First-principles data

r2SCAN+rVV10 predicts that the reaction Mo(CO)2(NO)* + H2 → Mo(CO)(NO)(H2)* + CO on β-Si3N4(0001) with 6.0 OH and 6.0 NH per nm², carrying the product of O-H* + Mo(MeCp)(CO)2(NO) → O-Mo(CO)2(NO)* + MeCpH (in-plane cell area 1.50 nm²) (remark: the precursor's own reaction is doubtful; the slab has a lower form) has a bond distance of the new Mo-H bond in the final state of 1.79 angstrom.
r2SCAN+rVV10 predicts that the reaction MoO2(acac)* + H2 → MoHO2* + Hacac on Cu2O(100) with 5.6 bridging OH per nm² (a model of copper's native oxide), carrying the product of O-H* + MoO2(acac)2 → O-MoO2(acac)* + Hacac (in-plane cell area 1.43 nm²) (remark: the precursor's own reaction is doubtful) has a bond distance of the new Mo-H bond in the final state of 1.73 angstrom.